First-principles data

Na₂In₂TeS₃ (space group #5)
functional: r²SCAN+rVV10
atomic volume: 28.0 Å³/atom

potassium strontium niobium phosphide (K₅SrNbP₄) (space group #9)
functional: r²SCAN+rVV10
atomic volume: 30.7 Å³/atom